Q: What does HSEsol give for NbS2Br2 [C2/m, no. 12]?
A: The mean atomic volume is 25.4 Å³ per atom.

Task: estimate the DFT-r2SCAN result for TlNbTe2 [P-3m1, no. 164].
Answer: volumetric mass density 8.11 g/cm^3, formation energy with respect to competing phases 94 meV/atom, cohesive energy of the solid 3.65 eV/atom and density of states at the Fermi energy 0.29 per eV per atom

Q: What does r2SCAN+rVV10 give for V2NiBeSi2 [P-4m2]?
A: The formation enthalpy is -0.54 eV/atom.

Task: estimate the DD-r2SCANH with spin-orbit coupling result for AlAsO3 [R-3, no. 148].
Answer: excess of the smallest direct bandgap over the fundamental bandgap at the DD-r2SCANH level 0.64 eV